Simulation summary

| crystal | space group | method | result |
|---|---|---|---|
| ScAlC | P4/nmm | DFT (r2SCAN) | net magnetic moment 0.00 μB per atom |
| Na(NH3)NH2 | Cm, No. 8 | DFT (r2SCAN) | density 1.25 g/cm³; cohesive energy 3.15 eV/atom |